{"compound": "tetragonal (P42/nmc) phase of Hf0.5Zr0.5O2 doped with Be on 3.12% of cation sites, with 1.56% of the O sites vacant for charge compensation", "system": "epitaxially strained to the (111) plane of the polar phase at +2% biaxial strain, in its own lowest-energy orientation, single Zr16Hf15BeO63 SQS", "method": "r2SCAN+rVV10", "remark": "not checked against measurements; the tetragonal cell is distorted, and is tetragonal only on average", "mean optical permittivity": 4.81}
{"compound": "amorphous In-Ga-Zn oxide (In:Ga:Zn = 10:1:1)", "system": "Zn atom (bonded to 5 O at 2.02 to 2.25 Å), defect-free, quenched sample 3", "method": "LAK on r2SCAN geometries", "remark": "such values missed their lab check; a learned potential made the glass", "quadrupole coupling C_Q of ⁶⁷Zn [MHz]": 13.4}
{"compound": "In2O3 (Ia-3) with Hf on 6.25% of the In sites (1.9×10²¹ cm⁻³)", "system": "periodic array of neutral dopants, site beside 6 O, at the undoped r2SCAN lattice, site symmetry 2, no spin-orbit coupling", "method": "LAK on r2SCAN geometries", "remark": "the same calculation in HSE06 missed its lab check; another form is close in energy, and other methods may prefer it", "calculated change in the band gap (undoped host with as many electrons in jellium) [eV]": -0.014, "rise of the absorption edge (undoped host with as many electrons in jellium) [eV]": 1.671, "optical effective mass (undoped host with as many electrons in jellium) [m_e]": 0.462, "unscreened plasma energy (undoped host with as many electrons in jellium) [eV]": 2.39}
{"compound": "calcium fluoride", "space_group": "#225", "system": "Li_Ca center", "method": "HSE06", "remark": "the carriers may be the host's own; a charge may not be stable; the host's gap may be too narrow; not checked against measurements", "transition level above valence band (+1/0) [eV]": 0.65, "transition level below conduction band (+1/0) [eV]": 8.80}
{"compound": "In2O3 (Ia-3) doped with silicon to 9.5×10²⁰ cm⁻³ (3.12% of the indium sites)", "system": "dopants: neutral and periodic, site neighbors: 6 O, lattice: undoped r2SCAN, site symmetry: -3, SOC: off", "method": "TASK on r2SCAN geometries", "remark": "not checked against measurements; another form is close in energy, and other methods may prefer it", "Fermi level above the conduction band edge (undoped host with as many electrons in rigid bands) [eV]": 1.110, "density of states at the Fermi level (undoped host with as many electrons in rigid bands) [per eV per cm³]": 1.6e+21}
{"compound": "aqueous cleavage of the Si-H bond of Si(OSiH3)3-H (a cluster model of silicon's native oxide) by HF with HCl", "system": "3 additional explicit water molecules, 1 M preassociated etchant, associative pathway", "method": "r2SCAN-D4/SMD//B3LYP-D4", "remark": "this method missed its lab check; the change with temperature is unreliable", "log10 of the Eyring rate per bond in s⁻¹ (80 °C, 1 mol/L of preassociated etchant)": -2.0}
{"compound": "removal of one fluorine atom from an isolated FeOF2 molecule to leave FeOF", "method": "CCSD(T)//ωB97X-D3(BJ)", "remark": "not checked against measurements; some of this molecule's thresholds have a large triples correction; a ground state's spin is unsure", "bond dissociation energy at 0 K [eV]": 3.55}
{"compound": "Cu(110) surface carrying 1.4 adsorbed iodine atoms per nm², with no termination before adsorption", "system": "removal of one surface atom as CuI(g), 0.72 nm² surface cell", "method": "rev-vdW-DF2//r2SCAN+rVV10", "remark": "not checked against measurements; an upper bound", "removal energy (at the easiest site found, with any ligands taken from the surface) [eV]": 3.88}
{"compound": "wurtzite AlN with Mg on 8.33% of the cation sites and Sn on 8.33% of the cation sites", "system": "stress-free, one quasi-random Al40Mg4Sn4N48 cell, single domain", "method": "r2SCAN+rVV10", "remark": "not checked against measurements", "elastic constant C11 [GPa]": 368, "elastic constant C12 [GPa]": 133, "elastic constant C13 [GPa]": 106, "elastic constant C33 [GPa]": 337, "elastic constant C44 [GPa]": 109}
{"compound": "amorphous In-Ga mixed oxide with a molar In-to-Ga ratio of 1:5", "system": "O atom (bonded to 3 Ga; 3.14 Å from the defect) at an O vacancy holding one H (charge -1; as H on metal; the missing O was bonded to 3 Ga; nearest metals Ga at 2.1 Å, Ga at 2.2 Å, Ga at 2.3 Å, Ga at 3.1 Å and Ga at 3.7 Å)", "method": "LAK on r2SCAN geometries", "remark": "such values missed their lab check; a learned potential made the glass; metals trap two of the electrons, and in HSE06 such forms are almost never as stable as charge +1; includes a lasting rearrangement of the glass", "quadrupole coupling C_Q of ¹⁷O [MHz]": 4.27}
{"compound": "surface reaction NH3_ads → NH2_ads + H_ads on Mo(110) with 12.5 × 10¹⁴ cm⁻² of preadsorbed CO", "system": "surface cell area 1.12 nm²", "method": "RPBE//rev-vdW-DF2", "remark": "any barrier to entering the layer is left out", "energy of the transition state relative to the gas-phase reactant [eV]": 1.52}
{"compound": "the reaction CH3CH* + O* → CH3C* + OH* on Ir(111)", "method": "optB88-vdW//rev-vdW-DF2", "remark": "not checked against measurements", "reaction energy (each species adsorbed separately) [eV]": -0.66}
{"compound": "a-SiOCN containing 11 at.% H (Si40O40N18C10H14 cell)", "system": "reaction Si-C + H2 → Si-H + H-C of one molecule with one Si-C bond, bond with min. ETS among those tested", "method": "PBE0-D3(BJ) on r2SCAN+rVV10 geometries", "remark": "barely checked against measurements; the glass is a bond-switching model; probably about 0.2 eV too low, to judge by coupled cluster on molecules", "activation barrier (from the molecule's lowest state beside the bond) [eV]": 1.78}
{"compound": "interstitial hydrogen in amorphous indium gallium zinc oxide (In:Ga:Zn = 3:1:1)", "system": "168-atom supercell, sample 2, EF at the CBM, referenced to ½H2", "method": "HSE06", "remark": "a learned potential made the glass; the activation energy is too high, to judge by measurements; the highest saddle's energy is only estimated", "lowest formation energy plus long-range migration barrier (charge +1) [eV]": 0.11}
{"compound": "hexagonal close-packed lead", "method": "HSE06", "remark": "not checked against measurements; the lattice has imaginary phonons at 295 K in one or more functionals", "Fermi surface area summed over both spins [Å⁻²]": 35.7, "mean Fermi velocity [×10⁵ m/s]": 14.8, "density of states at the Fermi level [states/(eV atom)]": 0.489}
{"compound": "amorphous In-Ga-Zn oxide (In:Ga:Zn = 3:2:1)", "system": "Ga atom (bonded to 5 O at 1.84 to 2.11 Å), defect-free, quenched sample 1", "method": "HSE06 on r2SCAN geometries", "remark": "such values missed their lab check; a learned potential made the glass", "quadrupole coupling C_Q of ⁷¹Ga [MHz]": 20.9}
{"compound": "gas-phase dissociative ionization e⁻ + SiH2(OMe2) → SiH2⁺ + Me2O + 2 e⁻", "method": "B2GP-PLYP-D3(BJ)//ωB97X-D3(BJ)", "remark": "not checked against measurements", "thermochemical threshold energy at 0 K [eV]": 9.74}
{"compound": "gas-phase dissociation SiHMe2Cl⁺ → SiHMe2 + Cl⁺", "method": "ωB97M-V//ωB97X-D3(BJ)", "remark": "not checked against measurements", "dissociation energy at 0 K [eV]": 7.93}
{"compound": "N dangling bond (backed by two Si and one Ga) near the interface of Si3N4 on the polar faces of GaN", "system": "1.3 Å into the amorphous Si3N4 from interface 1, the Ga face, (0001), of GaN against Si3N4, total charge 0, reaction: N• + H2 → N-H + H", "method": "r2SCAN+rVV10", "remark": "one path at one site in one model; the start was held apart, and is no minimum; the H2 is bound to the site; the released atom ends up bonded, not free; not checked against measurements", "reaction energy (final less initial state) [eV]": -0.42}
{"compound": "wurtzite GaN with Be on 8.33% of the cation sites and Zr on 8.33% of the cation sites", "system": "stress-free, one quasi-random Ga40Be4Zr4N48 cell", "method": "r2SCAN", "remark": "not checked against measurements", "longitudinal sound speed along c at open circuit [km/s]": 7.74}
{"compound": "Σ3 (110) twist grain boundary in fcc Rh", "method": "LAK + Landauer transport", "remark": "the same calculation in r2SCAN missed its lab check", "specific resistance [fΩ m²]": 0.415, "mean electron reflection probability [%]": 49.3, "Landauer conductance per area [×10¹⁵ S/m²]": 1.188}
{"compound": "wurtzite-type AlN with boron on 25% of the cation sites, filling adjoining basal planes sequentially", "system": "free of stress, Al36B12N48 per cell, coherent 180° polarization switching through the hexagonal layered form", "method": "PBEsol", "remark": "not checked against measurements", "switching barrier [meV per formula unit]": 503.7, "energy of the reversed state relative to the start, with the dopants left in place [meV per formula unit]": -0.1}
{"compound": "2H-tungsten disulfide", "space_group": "#194", "system": "Er_W center", "method": "r2SCAN+rVV10", "Bader charge of the Er atom (defect charge 0) [e]": 1.66, "Bader charge of the Er atom (defect charge -2) [e]": 1.62, "Bader charge of the Er atom (defect charge -3) [e]": 1.59}
{"compound": "4H-silicon carbide", "system": "Cl_C center, lattice site of multiplicity 2 and Wyckoff letter b, bonded to 4 Si, bond lengths averaging 1.88 Å", "method": "DD-RSH-CAM", "emission width at 300 K (hole capture at charge +2) [eV]": 0.42}
{"compound": "TaI3 adsorbed on Al-terminated Al3Ta(110)", "method": "rev-vdW-DF2", "shortest bond from adsorbate Ta to surface Ta [Å]": 2.65, "shortest bond from adsorbate Ta to surface Al [Å]": 2.74, "shortest bond from adsorbate I to surface Al [Å]": 2.94, "longest Ta-I bond length within the adsorbate [Å]": 2.99}
{"compound": "bare Co(0001) slab", "system": "bis(cyclopentadienyl)cobalt adsorbed on a full inhibitor layer of acetylacetone (enol) (bound by Hacac → C5H7O2* + ½ H2; 2.7 per nm²), 1.47 nm² supercell", "method": "r2SCAN+rVV10", "remark": "not checked against measurements", "molecular adsorption energy (negative if bound) [eV]": -0.63}
{"compound": "the gas-phase dissociative ionization e⁻ + iPrCpH → C5H5 (SMILES [C]1=CC=CC1) + iPr⁺ + 2 e⁻", "system": "parent molecule: 1-isopropylcyclopentadiene", "method": "ωB97M-V//ωB97X-D3(BJ)", "thermochemical threshold energy at 0 K [eV]": 11.71}
{"compound": "one H substituting for O in amorphous In-Ga-Zn oxide (In:Ga:Zn = 1:3:2)", "system": "Ga–H–Zn bridge in charge state +1, Ga–H 1.56 Å, H–Zn 1.84 Å, min. H···O separation 2.58 Å", "method": "r2SCAN", "remark": "a learned potential made the glass; this method's wavenumbers just missed their lab check", "highest harmonic wavenumber of H [cm-1]": 1937}
{"compound": "Si–N bond cleavage by aqueous HF2⁻ in the silicon nitride cluster model SiH(OH)2-NHSiH3", "system": "3 additional explicit H₂O, etchant at 1 mol L⁻¹, associative reaction path", "method": "ωB97M-V/SMD//B3LYP-D4", "remark": "this method missed its lab check", "Gibbs energy of the reactant complex relative to the separated reactants (25 °C) [kJ/mol]": 14.7, "Gibbs energy of the first transition state relative to the separated reactants (Si-F forms, 25 °C) [kJ/mol]": 44.7, "Gibbs energy of the first intermediate relative to the separated reactants (adduct, 25 °C) [kJ/mol]": 31.0, "Gibbs energy of the second transition state relative to the separated reactants (2 H transfers, 25 °C) [kJ/mol]": 56.3, "Gibbs energy of the second intermediate relative to the separated reactants (adduct, 25 °C) [kJ/mol]": -3.7, "Gibbs energy of the product complex relative to the separated reactants (25 °C) [kJ/mol]": -23.5}
{"compound": "TiB2", "space_group": "P6/mmm", "system": "neutral Ti vacancy, rich limits set by the pure elements or spontaneous vacancies, ignoring other compounds", "method": "RPBE on r2SCAN geometries", "remark": "not checked against measurements; may not be converged with the cell's size", "formation energy (Ti-rich) [eV]": 4.92, "formation energy (B-rich) [eV]": 1.81}
{"compound": "organosilicate glass (SiCOH) with two methyl groups to three Si (modelled as Si27C18O45H54)", "system": "reaction Si-CH3 + H2S → Si-SH + CH4 of one molecule with one Si-CH3 bond, at one 1.85 Å bond picked as typical, with the attacked Si bonded to 3 O and 1 C, and the leaving C to 3 H and 1 Si at angles of 108°, 112° and 113° to the bond, with the molecule beside it, before it reacts", "method": "r2SCAN+rVV10", "remark": "the glass is a bond-switching model", "Bader charge of the attacked Si [e]": 3.15, "Bader charge of the leaving C [e]": -0.78, "Bader charge of the molecule's S [e]": 0.04, "Bader charge of the transferred H [e]": -0.04}
{"compound": "amorphous In_1Ga_1Sn_1O_x", "method": "r2SCAN", "remark": "a learned potential made the glass; not checked against measurements", "mean coordination number of O": 3.17}